MoK2O2S2 [C2/c] was studied in HSEsol+SOC, where its calculated band gap equals 3.05 eV.

The (11-20) face of LuFrSe2 [R-3m] (4.1 Å film) was studied in HSE06, where its calculated band gap equals 3.29 eV.